{"compound": "Nb self-diffusion along the Σ3 (111)[1-10] symmetric tilt grain boundary in bcc Nb", "method": "r2SCAN meta-GGA", "remark": "this method missed its lab check; the interface's composition is only metastable; a lower structure of the clean boundary exists", "formation energy of the Nb vacancy [eV]": -0.27, "formation energy of the Nb self-interstitial [eV]": 0.41}